DFT results

* trigonal Ti2TaS4Se2 (No. 156), constrained to the TaHf2S4Se2 lattice: rev-vdW-DF2 electronic density of states near the Fermi level (within about 0.2 eV) 0.760 states/eV per atom
* tetragonal PtSrGe3 (No. 107), -4.5% (001) biaxial strain, out-of-plane dimension fixed: rev-vdW-DF2 electronic density of states near the Fermi level (within about 0.2 eV) 0.295 states/eV per atom, strain energy per atom 50.30 meV atom⁻¹, mean in-plane normal stress in the tension-positive convention -9.276 GPa
* hexagonal Au2Nb (No. 191), +3% (0001) biaxial strain, out-of-plane dimension fixed: WC electronic density of states near the Fermi level (within about 0.2 eV) 0.343 states/eV per atom
* tetragonal PbTa2 (No. 139): MS-B86bl electronic density of states near the Fermi level (within about 0.2 eV) 0.422 states/eV per atom, mean carrier speed at the Fermi energy 5.408 10⁵ m/s